Computed values

compound	theory	remark	result
glassy SiO₂–La₂O₃–ZrO₂ (62.5 mol% SiO₂, 25 mol% La₂O₃, 12.5 mol% ZrO₂)	r2SCAN+rVV10	a learned potential made the glass	dens. 4.508 g/cc; E-modulus 80.1 GPa; mean cation coordination number 5.50; mean bond length 2.148 Å; formation energy -3.40 eV/atom
amorphous Si59Al29Y12 oxynitride with 20% N	r2SCAN	a learned potential made the glass	formation energy -2.654 eV/atom
non-crystalline W₅₇Nb₁₂B₃₁ (at.%)	r2SCAN	a learned potential made the glass	dens. 14.81 g/cc; mean coordination number ⟨r⟩ 11.7; mean bond length 2.676 Å; formation energy 0.00862 eV/atom
glassy Ge₂₀As₅Te₃₀S₄₅ (at.%)	r2SCAN with HSE06's shift	a learned potential made the glass; this method failed a lab check: Tauc gap, between like materials	calculated optical band gap (Tauc) 1.02 eV